We ran DFT (PBEsol) on orthorhombic OsTaTe4 (space group Pmn2_1, No. 31) (r2SCAN-optimized geometry with lattice parameters a < b < c) (remark: without dispersion, so weakly bound layers or chains may lie too far apart) and found that its vF (Fermi-surface average) is 2.84 ×10⁵ m/s.
We ran optB88-vdW//r2SCAN+rVV10 on MoO2Cl2 adsorbed on a full inhibitor layer of bis(dimethylamino)dimethylsilane (bound by SiMe2(NMe2)2 → SiC6H17N2* + ½ H2; 1.2 per nm²) on bare Pt(111) (1.67 nm² cell) (remark: not checked against measurements) and found that its E_ads of the molecule (negative = bound) is -1.38 eV.
We ran transition-state theory on HSE06-D3(BJ)//r2SCAN+rVV10 on the reaction [C5H7O2]* + Ru(tmm)(CO)3 → [C5H7O2]Ru(tmm)(CO)2* + CO (Ru(tmm)(CO)3 = tricarbonyl(trimethylenemethane)ruthenium) at a full inhibitor layer of acetylacetone (enol) (bound by Hacac + OH* → C5H7O2* + H2O; 2.0 per nm²) on amorphous TiO2 with 4.1 OH per nm² (1.46 nm² cell, gas at 10 Pa) (remark: not checked against measurements; one patch of a glass that a learned potential made; with estimated vibrations) and found that its log10 of net reaction events per site per second at 150 °C, disregarding competing reactions is -12.5, its log10 of net reaction events per site per second at 250 °C, disregarding competing reactions is -10.3 and its log10 of net reaction events per site per second at 350 °C, disregarding competing reactions is -8.8.
We ran HSE06 on r2SCAN geometries on a Zn atom (neighbours O at 1.91, 1.97, 2.05 and 2.12 Å; nearest metal In at 3.04 Å; 2.04 Å from the defect) at an O vacancy (charge +1; the missing O was bonded to 2 Ga and 1 Zn; nearest metals Ga at 1.7 Å, Zn at 2.0 Å, Ga at 2.6 Å, Zn at 3.4 Å and Ga at 3.5 Å) in amorphous In-Ga-Zn-O (In:Ga:Zn = 1:2:1) (remark: a learned potential made the glass; this form is never the stable one in HSE06) and found that its Ns↑ − Ns↓ in the atom's PAW sphere is 0.003 electrons, its atomic p spin population (PAW sphere) is 0.007 electrons and its d component of the site-projected spin magnetisation (PAW sphere) is 0.010 electrons.